Calculated properties

Crystal  Symmetry  System  Functional  Remark  Effective mass of electrons [m0]
Hf1 O8 Sn3  Pmmm, no. 47  under an applied pressure of 1.5 GPa  r2SCAN  -  0.22
GeSi2N4  P21/m  +0.8% biaxial strain in the (001) plane  PBE  -  0.41
Ag4 S4 Ti1  I-42m, no. 121  -  PBEsol  doubtful  0.91
ordered In<sub>0.5</sub>Ga<sub>0.5</sub>N  P3m1, no. 156  under uniaxial strain of +1.5% in the [1-100] direction  r2SCAN  -  0.08
P1 S3 Sn1  -  2D slab  PBE  -  0.65
W3MoS8  Imm2  +1% uniaxial strain along [100]  GFN1-xTB (tight binding)  -  0.82
Al3 B5 N8  Imm2, no. 44  -  rev-vdW-DF2  -  0.80
C1 Na4 O6 Zr1  C2, no. 5  (010) plane strained biaxially by +3%  mBJ  doubtful  2.27